First-principles data

LDA on r2SCAN+rVV10 geometries run on a free-standing (111) film of 4 cation layers cut from brookite (Pbca) TiO2, indexed on a 9.2 × 5.4 × 5.1 Å cell, with 4 HF taken up on each face per 74 Å² cell (remark: not checked against measurements; these methods wrongly put other TiO2 phases below rutile) finished: energy relative to the bulk rutile (P42/mnm) phase and free HF at 0 K = -156.3 meV per cation, energy of the crystal that it was cut from relative to the bulk rutile (P42/mnm) phase = -31.7 meV per cation